Computed values

Rb₂LaOsO₆ [Fm-3m], Sc atom occupying a La lattice site (ScLa), site fraction 1/4 | r2SCAN | energy of substitution: 1.0 eV
ordered Cd₀.₅Zn₀.₅Se₀.₅Te₀.₅ [Pm], Bi atom occupying a Te lattice site (BiTe) (next to 1 Cd and 3 Zn), site fraction 1/8 | PBEsol | energy of substitution: 2.0 eV
ZrOsAs [P31m], P substituting for As (next to 6 Os and 3 Zr), 1 in 9 | PET-MAD-S 1.6 (machine-learned potential) | energy of substitution: -1.0 eV
ZrWC2 [P3], V substituting for Zr (6-fold site), 1 in 9 | PET-OMat-S (machine-learned potential) | energy of substitution: 0.8 eV